Computed values

- HfN (Fm-3m), free-standing 0.68 nm thick (100) film, 3 atomic layers, 300 K, current along [011]: DFT-r2SCAN (remark: not checked against measurements) ballistic conductance per width G/W at -0.2 eV relative to the Fermi level 6.62 G₀/nm, ballistic conductance per width G/W at -0.1 eV relative to the Fermi level 7.09 G₀/nm, ballistic conductance per width G/W at +0.1 eV relative to the Fermi level 9.01 G₀/nm, ballistic conductance per width G/W at +0.2 eV relative to the Fermi level 9.27 G₀/nm
- TaC (Fm-3m), freestanding 1.12 nm (100) film, 5 atomic layers, 300 K, current along [001]: PBEsol + non-self-consistent spin-orbit coupling on rescaled r²SCAN geometries (remark: not checked against measurements) ballistic conductance per width G/W at -0.2 eV relative to the Fermi level 12.9 G₀/nm, ballistic conductance per width G/W at -0.1 eV relative to the Fermi level 13.3 G₀/nm, ballistic conductance per width G/W at +0.1 eV relative to the Fermi level 13.5 G₀/nm, ballistic conductance per width G/W at +0.2 eV relative to the Fermi level 13.4 G₀/nm
- Ag (Fm-3m), freestanding 0.71 nm (111) film, 3 atomic layers, with 6.9 Cl atoms/nm² adsorbed in an ordered layer on the top face, 300 K, current along [1-21]: PBEsol on rescaled r²SCAN geometries (remark: not checked against measurements; the adsorbed atoms are so close that they probably repel and overlap) ballistic conductance per width G/W at -0.2 eV relative to the Fermi level 7.88 G₀/nm, ballistic conductance per width G/W at -0.1 eV relative to the Fermi level 8.13 G₀/nm, ballistic conductance per width G/W at +0.1 eV relative to the Fermi level 6.59 G₀/nm, ballistic conductance per width G/W at +0.2 eV relative to the Fermi level 6.62 G₀/nm
- Al3Pt2 (P-3m1), freestanding 0.8 nm (10-10) film, 7 atomic layers, both faces Al-terminated, 300 K, current along [0001]: DFT-r2SCAN (remark: not checked against measurements) ballistic conductance per width G/W at -0.2 eV relative to the Fermi level 2.47 G₀/nm, ballistic conductance per width G/W at -0.1 eV relative to the Fermi level 2.40 G₀/nm, ballistic conductance per width G/W at +0.1 eV relative to the Fermi level 2.29 G₀/nm, ballistic conductance per width G/W at +0.2 eV relative to the Fermi level 2.61 G₀/nm
- HfAl3 (I4/mmm), freestanding 0.66 nm (001) film, D022 structure, 3 atomic layers, both faces Al-terminated, 300 K, current along [010]: PBEsol on rescaled r²SCAN geometries (remark: not checked against measurements) ballistic conductance per width G/W at -0.2 eV relative to the Fermi level 3.87 G₀/nm, ballistic conductance per width G/W at -0.1 eV relative to the Fermi level 3.82 G₀/nm, ballistic conductance per width G/W at +0.1 eV relative to the Fermi level 5.87 G₀/nm, ballistic conductance per width G/W at +0.2 eV relative to the Fermi level 6.12 G₀/nm
- Al3Os2 (I4/mmm), freestanding 0.67 nm (101) film, 11 atomic layers, both faces Al-terminated and cut 0.59 Å above the next Al layer, 300 K, current along [1-1-1]: PBEsol on rescaled r²SCAN geometries (remark: not checked against measurements) ballistic conductance per width G/W at -0.2 eV relative to the Fermi level 3.63 G₀/nm, ballistic conductance per width G/W at -0.1 eV relative to the Fermi level 4.10 G₀/nm, ballistic conductance per width G/W at +0.1 eV relative to the Fermi level 3.43 G₀/nm, ballistic conductance per width G/W at +0.2 eV relative to the Fermi level 3.00 G₀/nm
- Al3Pd2 (P-3m1), freestanding 1.48 nm (11-20) film, 7 atomic layers, 300 K, current along [1-100]: RPBE on rescaled r²SCAN geometries (remark: not checked against measurements) ballistic conductance per width G/W at -0.2 eV relative to the Fermi level 9.85 G₀/nm, ballistic conductance per width G/W at -0.1 eV relative to the Fermi level 10.2 G₀/nm, ballistic conductance per width G/W at +0.1 eV relative to the Fermi level 9.49 G₀/nm, ballistic conductance per width G/W at +0.2 eV relative to the Fermi level 9.68 G₀/nm
- WSi2 (I4/mmm), freestanding 4.09 nm (110) film, 18 atomic layers, 300 K, current along [1-10]: PBEsol + non-self-consistent spin-orbit coupling on rescaled r²SCAN geometries (remark: not checked against measurements) Sharvin conductance per unit width 11.9 G₀/nm, specific ballistic conductance Gb/A 0.225 ×10¹⁵ S/m², Sharvin conductance per unit area relative to the bulk value 1.70, conductivity ratio σ/σ_bulk assuming equal, constant relaxation times 0.960
- Co (P63/mmc), freestanding 0.79 nm (0001) film, 4 atomic layers, with 9.6 Cl atoms/nm² adsorbed in an ordered layer on the top face, 300 K, current along [1-100]: RPBE on rescaled PBEsol geometries (remark: not checked against measurements; a lower magnetic state may have been missed; the adsorbed atoms are so close that they probably repel and overlap) ballistic conductance per width G/W at -0.2 eV relative to the Fermi level 10.6 G₀/nm, ballistic conductance per width G/W at -0.1 eV relative to the Fermi level 10.2 G₀/nm, ballistic conductance per width G/W at +0.1 eV relative to the Fermi level 11.8 G₀/nm, ballistic conductance per width G/W at +0.2 eV relative to the Fermi level 12.7 G₀/nm
- Au (Fm-3m), freestanding 0.71 nm (111) film, 3 atomic layers, with 6.8 O atoms/nm² adsorbed in an ordered layer on the top face, 300 K, current along [10-1]: PBEsol + non-self-consistent spin-orbit coupling on rescaled r²SCAN geometries (remark: not checked against measurements; partly reconstructed from the ideal cut) Sharvin conductance per unit width 4.50 G₀/nm, specific ballistic conductance Gb/A 0.493 ×10¹⁵ S/m², Sharvin conductance per unit area relative to the bulk value 0.538, conductivity ratio σ/σ_bulk assuming equal, constant relaxation times 0.381, fraction of the adsorbate-free film's ballistic conductance along the same lattice direction 0.492
- NiSi2 (Fm-3m), freestanding 1.24 nm (111) film, 12 atomic layers, both faces Si-terminated and cut 0.78 Å above the next Ni layer, with 8 N atoms/nm² adsorbed in an ordered layer on the top face, 300 K, current along [10-1]: DFT-r2SCAN (remark: not checked against measurements; the adsorbed layer is unstable against desorbing as molecules) ballistic conductance per width G/W at -0.2 eV relative to the Fermi level 5.86 G₀/nm, ballistic conductance per width G/W at -0.1 eV relative to the Fermi level 5.67 G₀/nm, ballistic conductance per width G/W at +0.1 eV relative to the Fermi level 5.50 G₀/nm, ballistic conductance per width G/W at +0.2 eV relative to the Fermi level 5.97 G₀/nm
- Al3Ru2 (I4/mmm), freestanding 1.09 nm (110) film, 5 atomic layers, 300 K, current along [1-1-1]: RPBE on rescaled r²SCAN geometries (remark: not checked against measurements) Sharvin conductance per unit width 5.43 G₀/nm, specific ballistic conductance Gb/A 0.382 ×10¹⁵ S/m², Sharvin conductance per unit area relative to the bulk value 1.19, conductivity ratio σ/σ_bulk assuming equal, constant relaxation times 0.903
- Ir (Fm-3m), freestanding 3.95 nm (110) film, 29 atomic layers, 300 K, current along [1-10]: PBEsol + non-self-consistent spin-orbit coupling on rescaled r²SCAN geometries (remark: not checked against measurements; a lower magnetic state may have been missed) Sharvin conductance per unit width 72.1 G₀/nm, specific ballistic conductance Gb/A 1.42 ×10¹⁵ S/m², Sharvin conductance per unit area relative to the bulk value 0.732, conductivity ratio σ/σ_bulk assuming equal, constant relaxation times 0.596
- AlSc (Pm-3m), freestanding 0.68 nm (111) film, 7 atomic layers, both faces Al-terminated, 300 K, current along [10-1]: DFT-r2SCAN (remark: not checked against measurements) ballistic conductance per width G/W at -0.2 eV relative to the Fermi level 3.93 G₀/nm, ballistic conductance per width G/W at -0.1 eV relative to the Fermi level 2.34 G₀/nm, ballistic conductance per width G/W at +0.1 eV relative to the Fermi level 3.36 G₀/nm, ballistic conductance per width G/W at +0.2 eV relative to the Fermi level 2.59 G₀/nm
- TiSi2 (Fddd), free-standing 1.24 nm thick (111) film, with a the shortest axis and c the longest, 20 atomic layers, both faces Si-terminated and cut 0.28 Å above the next Si layer, with 4.4 Cl atoms/nm² adsorbed in an ordered layer on the top face, 300 K, current along [1-10]: RPBE on rescaled r²SCAN geometries (remark: not checked against measurements) ballistic conductance per width G/W at -0.2 eV relative to the Fermi level 7.07 G₀/nm, ballistic conductance per width G/W at -0.1 eV relative to the Fermi level 7.03 G₀/nm, ballistic conductance per width G/W at +0.1 eV relative to the Fermi level 6.23 G₀/nm, ballistic conductance per width G/W at +0.2 eV relative to the Fermi level 5.74 G₀/nm
- Ti (P63/mmc), freestanding 0.23 nm (0001) film, 1 atomic layer, 300 K, current along [1-100]: RPBE on rescaled r²SCAN geometries (remark: not checked against measurements) ballistic conductance per width G/W at -0.2 eV relative to the Fermi level 4.96 G₀/nm, ballistic conductance per width G/W at -0.1 eV relative to the Fermi level 5.22 G₀/nm, ballistic conductance per width G/W at +0.1 eV relative to the Fermi level 5.08 G₀/nm, ballistic conductance per width G/W at +0.2 eV relative to the Fermi level 5.16 G₀/nm
- OsAl (Pm-3m), free-standing 1.82 nm thick (111) film, 21 atomic layers, both faces Al-terminated, 300 K, current along [1-21]: RPBE on rescaled r²SCAN geometries (remark: not checked against measurements) Sharvin conductance per unit width 18.5 G₀/nm, specific ballistic conductance Gb/A 0.779 ×10¹⁵ S/m², Sharvin conductance per unit area relative to the bulk value 0.581, conductivity ratio σ/σ_bulk assuming equal, constant relaxation times 0.316
- Re (P63/mmc), freestanding 0.67 nm (0001) film, 3 atomic layers, 300 K, current along [11-20]: PBEsol on rescaled r²SCAN geometries (remark: not checked against measurements) Sharvin conductance per unit width 15.9 G₀/nm, specific ballistic conductance Gb/A 1.85 ×10¹⁵ S/m², Sharvin conductance per unit area relative to the bulk value 1.60, conductivity ratio σ/σ_bulk assuming equal, constant relaxation times 1.64
- Ni (Fm-3m), freestanding 2.94 nm (100) film, 17 atomic layers, 300 K, current along [001]: RPBE on rescaled PBEsol geometries (remark: not checked against measurements) ballistic conductance per width G/W at -0.2 eV relative to the Fermi level 56.3 G₀/nm, ballistic conductance per width G/W at -0.1 eV relative to the Fermi level 57.9 G₀/nm, ballistic conductance per width G/W at +0.1 eV relative to the Fermi level 59.8 G₀/nm, ballistic conductance per width G/W at +0.2 eV relative to the Fermi level 50.3 G₀/nm
- Nb3Al (Pm-3n), free-standing 1.76 nm thick (100) film, 13 atomic layers, both faces Al/Nb-terminated, 300 K, current along the less conductive in-plane <100> axis: PBEsol + non-self-consistent spin-orbit coupling on rescaled r²SCAN geometries (remark: not checked against measurements; functionals differ widely on its moments) Sharvin conductance per unit width 9.19 G₀/nm, specific ballistic conductance Gb/A 0.409 ×10¹⁵ S/m², Sharvin conductance per unit area relative to the bulk value 0.452, conductivity ratio σ/σ_bulk assuming equal, constant relaxation times 0.277
- Os (P63/mmc), freestanding 1.08 nm (0001) film, 5 atomic layers, with 7.7 N atoms/nm² adsorbed in an ordered layer on the top face, 300 K, current along [11-20]: DFT-r2SCAN (remark: not checked against measurements) Sharvin conductance per unit width 15.1 G₀/nm, specific ballistic conductance Gb/A 1.08 ×10¹⁵ S/m², Sharvin conductance per unit area relative to the bulk value 0.920, conductivity ratio σ/σ_bulk assuming equal, constant relaxation times 0.605, fraction of the adsorbate-free film's ballistic conductance along the same lattice direction 0.687
- CoSi (P213), freestanding 0.62 nm (110) film, 12 atomic layers, both faces Si-terminated and cut 0.58 Å above the next Co/Si layer, with 3.7 Cl atoms/nm² adsorbed in an ordered layer on the top face, 300 K, current along [001]: PBEsol on rescaled r²SCAN geometries (remark: not checked against measurements; functionals differ widely on its moments) Sharvin conductance per unit width 2.60 G₀/nm, specific ballistic conductance Gb/A 0.325 ×10¹⁵ S/m², Sharvin conductance per unit area relative to the bulk value 4.29, conductivity ratio σ/σ_bulk assuming equal, constant relaxation times 3.95, G↑/(G↑ + G↓) in the ballistic limit (↑ = majority spin) 54 %, fraction of the adsorbate-free film's ballistic conductance along the same lattice direction 0.676
- HfSi2 (Cmcm), freestanding 1.89 nm (110) film, 32 atomic layers, both faces Si-terminated and cut 0.38 Å above the next Si layer, 300 K, current along [1-10]: PBEsol on rescaled r²SCAN geometries (remark: not checked against measurements) ballistic conductance per width G/W at -0.2 eV relative to the Fermi level 3.68 G₀/nm, ballistic conductance per width G/W at -0.1 eV relative to the Fermi level 4.52 G₀/nm, ballistic conductance per width G/W at +0.1 eV relative to the Fermi level 4.44 G₀/nm, ballistic conductance per width G/W at +0.2 eV relative to the Fermi level 3.98 G₀/nm
- TiN (Fm-3m), free-standing 1.06 nm thick (100) film, 5 atomic layers, with 5.6 F atoms/nm² adsorbed in an ordered layer on the top face, 300 K, current along [011]: DFT-r2SCAN (remark: not checked against measurements) ballistic conductance per width G/W at -0.2 eV relative to the Fermi level 13.0 G₀/nm, ballistic conductance per width G/W at -0.1 eV relative to the Fermi level 13.7 G₀/nm, ballistic conductance per width G/W at +0.1 eV relative to the Fermi level 16.1 G₀/nm, ballistic conductance per width G/W at +0.2 eV relative to the Fermi level 16.5 G₀/nm